Co₃AuSn₂, slab model of the (101̄0) surface, ~11 Å thick, indexed on the ordered crystal's axes, outermost Sn replaced by Bi by HSE06 hybrid DFT => DOS near E_F (about ±0.2 eV) 0.239 states/eV per atom, spin polarization ratio near the Fermi energy -1.56 %, largest single-site spin moment (m_max) 1.945 μB
MgZnBi [C2/m, #12], freestanding sheet, 1L by rVV10 => DOS near E_F (about ±0.2 eV) 0.216 states/eV per atom